Simulation summary

ordered Hf₀.₂₅Zr₀.₇₅O₂ (Pm, monoclinic) | r2SCAN | electron band mass 1.09 m₀
ordered MoS₁.₂₅Se₀.₅Te₀.₂₅ (Pm, monoclinic), 2D slab, 3-layer | r2SCAN+D3(BJ) | electron band mass 0.52 m₀